Calculated properties

formula; system; theory; remark; result
(101) surface of α-cristobalite SiO2 with a single-silanol density of 4.9 nm⁻²; "etch step (*O)2GeF2 + HF(g) + H2O(g) → (*O)GeF3 + *OH + H2O(g) (HF breaking the Ge-O back bond, with H2O as the proton's relay; once the site has reacted with 1 HF; Ge in place of the reacting Si atom), simulation cell of 1.63 nm²"; r²SCAN+rVV10; -; change in supercell dipole along the outward surface normal, from the pre-reaction surface to the post-reaction surface free of gaseous products 0.19 e Å
F-terminated Si(110) (one F per surface Si atom); etch step (*Si)(*SiF)2SiF + Cl(g) → (*Si)(*SiF)SiClF + *SiF• (Cl• breaking the Si-Si chain bond), simulation cell of 1.25 nm²; r²SCAN+rVV10; "other bonds change too; the saddle covers only a later part of the step; the saddle may be that of another motion"; "change in outward dipole moment per cell from the initial surface to the transition state 0.18 e Å; q_Hirshfeld(reacting Cl, TS) -0.02 e"
H-terminated Ge(110) (one H per surface Ge atom); etch step (*Ge)(*GeH)2Ge• + CHF3(g) → (*Ge)(*GeH)2GeF + CHF2(g) (the dangling bond taking F from CHF3), simulation cell of 1.36 nm²; r²SCAN+rVV10; -; "change in outward dipole moment per cell from the initial surface to the transition state 0.04 e Å; q_Hirshfeld(reacting Ge, TS) 0.11 e; q_Hirshfeld(reacting C, TS) 0.21 e; q_Hirshfeld(reacting F, TS) -0.20 e; change in supercell dipole along the outward surface normal, from the pre-reaction surface to the post-reaction surface free of gaseous products -0.14 e Å"
H-covered AlN(0001); "reaction N2H4(g) + H* → N2H3* + H2(g) (exchange with a surface group; the molecule's H atom bonds to the surface group's H atom, and the rest of the molecule stays on the surface) at a surface Al atom, three-quarter H coverage of the outermost atoms, 1.00 nm² cell"; r²SCAN+rVV10; -; change in outward dipole moment per cell from the initial surface to the transition state 0.78 e Å
β-Si3N4(0001) with respective NH2 and NH surface densities of 6.0 and 6.0 nm⁻²; reaction N-H* + ZrCp(NMe2)3 → N-Zr(NMe2)3* + CpH (first ligand exchange), in-plane supercell area of 1.50 nm²; r²SCAN+rVV10; -; Δμ_⊥ per cell after the step vs. the surface before it (positive outward, any gas product removed) -0.10 e Å
SnO2(110) (rutile, P4_2/mnm, clean surface); "etch step *Sn + *OH + HCl(g) → *Sn-Cl + H2O(g) (HCl turning OH into H2O; once the site has reacted with 1 HCl), simulation cell of 1.29 nm²"; r²SCAN+rVV10; sensitive to the slab's thickness; change in supercell dipole along the outward surface normal, from the pre-reaction surface to the post-reaction surface free of gaseous products -0.33 e Å
Si0.5Ge0.5(100)-(2×1), with one H on each dimer atom; etch step H2O2(g) → H2O (near the surface, with no covalent bond to it) + O (on a further Ge and a further Si), with the surface's Ge-Si parted (the first reaction of H2O2 near the Si-Ge dimer bond of (*GeH)(*Si)2SiH), near the site: one Ge that starts bonded to H at 1.54, Si at 2.40, Si at 2.46 and Ge at 2.44 Å, 1.22 nm² cell; r²SCAN+rVV10; one random arrangement of the alloy; "change in outward dipole moment per cell from the initial surface to the transition state -0.10 e Å; q_Hirshfeld(reacting Ge, TS) 0.05 e; q_Hirshfeld(reacting Si, TS) 0.07 e; change in outward dipole moment per cell from the initial surface to the adsorbed products 0.05 e Å"